crystal	space group	case	method	remark	result
Sc3Mn2PdGe3(010)	Amm2	22.5-Å-thick slab	HSE03	not the ground state; doubtful	work function 3.47 eV
Ag2H2OFI	P21	-	DFT-HSE06	doubtful	theoretical widest gap near the Fermi level 2.806 eV; theoretical gap between filled and empty levels 2.806 eV